Q: What does HSE06 hybrid DFT give for TaWRh4Ni2 [C2] (remark: doubtful: it includes the strain energy of another functional's geometry)?
A: The energy of formation is -0.41 eV/atom.

When PbTe (Fm-3m) is measured, the refractive index is 5.66 (at 10000 nm, 300 K).
Q: What does GGA-PBEsol give for PbTe [P6₃/mmc]?
A: The reflectance at 589 nm is 62.92 %, the refractive index at 589 nm is 4.921, the extinction coefficient at 589 nm is 4.246, the refractive index at 193 nm is 0.535 and the extinction coefficient at 193 nm is 1.927.

Q: What does GGA-PBEsol give for VPt4Si5 [P3m1] (+2.4% biaxial strain in the (0001) plane)?
A: The volume is 16.5 Å³/atom.

Task: estimate the GGA-PBEsol result for AuSbO2 [C2/m].
Answer: mean electron mass 0.66 m_e

Q: What does r2SCAN meta-GGA give for W₅Si₃ [I4/mcm] (at 3 GPa)?
A: The change in volume is -1.021 %.

Task: estimate the rVV10 result for C₁₀Br₈N₂ [P2₁/c].
Answer: shear modulus (Hill average) 4.58 GPa, Young's modulus (Hill average) 12.30 GPa and Poisson's ratio (Hill average) 0.343

Q: What does GGA-PBEsol give for PtCoSi [P4/nmm] (under uniaxial strain of -1.5% in the [001] direction)?
A: The volume is 12.4 Å³/atom.

Q: What does GGA-PBEsol give for LaCaNaBr₆ [P3] (using the NaPbLaBr₆ cell parameters)?
A: The mean distance to the nearest neighbour is 3.056 Å and the mean distance from the Ca site to its 9 nearest neighbours is 3.131 Å.